We ran RPBE//rev-vdW-DF2 on the conversion of adsorbed NH3 to adsorbed NH2 plus adsorbed hydrogen on Ru(10-15) covered beforehand by 2.2 TMM per nm² (1.35 nm² cell, tmm: trimethylenemethane) (remark: the layer has a lower arrangement that the search missed; counts from the reactant's rearranged layer; the top may be too high, as its layer is in a higher form than the reactant's; the search may have missed a lower arrangement of the layer; any barrier to entering the layer is left out) and found that its transition-state energy relative to the gas-phase reactant is 0.14 eV.
When the reaction Rh(MeCp)(chd)* → Rh(MeCp)* + chd* on Rh(211) precovered with 1.7 (MeCp) per nm² (1.78 nm² cell, chd: 1,3-cyclohexadiene) is calculated with rev-vdW-DF2 (remark: this method missed its lab check on clean surfaces' barriers; the layer has a lower arrangement that the search missed; DFT didn't follow the whole path), the transition-state energy relative to the gas-phase reactant is -1.06 eV.